Computed values

MEAM (force field) run on NiPt in R-3m, (11-20) surface, 4.0 Å film finished: γ_surf = 1.98 J/m²
WC run on rhombohedral NaAsF6 in R-3, Mo substituting for As, 1 in 4 finished: total spin moment per cell = 0.999 Bohr magnetons, highest spin magnetic moment among all atomic sites = 0.781 Bohr magnetons
optB86b-vdW run on wolframite InTaO4, (001) slab, 10.3 Å thick layer finished: EA = 4.15 eV
optB88-vdW run on Li2CdPd in Fm-3m, Ga substituting for Pd, 1 in 8 (remark: doubtful: it includes the strain energy of another functional's geometry) finished: substitution energy E_sub = 0.53 eV
RPBE run on tetragonal Bi2Pd, (100) slab, 6.7 Å thick layer (remark: doubtful: it includes the strain energy of another functional's geometry) finished: γ_surf = 0.49 J/m²
GGA-PBEsol run on RuCoGeSi in P21, #4, (100) slab, 13.9 Å thick layer finished: net magnetic moment μ = 0.08 Bohr magnetons per atom
GGA-PBEsol run on ScCoTe in F-43m finished: cell volume per atom = 17.7 A^3/atom
LAK run on alpha-Al, neutral H interstitial, 27-atom supercell, elemental reference states (remark: doubtful: it includes the strain energy of another functional's geometry) finished: defect formation enthalpy ΔHf = 0.91 eV